Computed values

We ran DFT (LDA) on MoS6Sr2Ti in I4/m and found that its magnetic moment is 0.00 μ_B/atom. When AlBa4FeNb2O12 in Amm2 (under uniaxial strain of +1.5% in the [010] direction) is calculated with DFT-PBE, the magnetic moment is 0.25 μ_B/atom. We ran DFT-PBE on La2Mn3Ir3Ge4 in P2/m (+1.5% biaxial strain in the (001) plane) and found that its magnetic moment is 0.59 μ_B/atom. When B2 iron monoaluminide (pressurized to 2.5 GPa) is calculated with DFT-PBEsol, the magnetic moment is 0.33 μ_B/atom. When Mn3SiW2 in P63/mmc (under uniaxial strain of -2.4% in the [0001] direction) is calculated with SCAN, the magnetic moment is 0.81 μ_B/atom. When VNbO4 in P21 (spins alternating (001) planes) is calculated with AM05 (remark: doubtful), the magnetic moment is 0.00 μ_B/atom. When Hf2TiCrN4 in P2/m (+1.5% biaxial strain in the (100) plane) is calculated with DFT-PBE, the magnetic moment is 0.00 μ_B/atom. When Mn2OSe in I-4m2 is calculated with DFT-r2SCAN (remark: not the ground state), the magnetic moment is 1.92 μ_B/atom.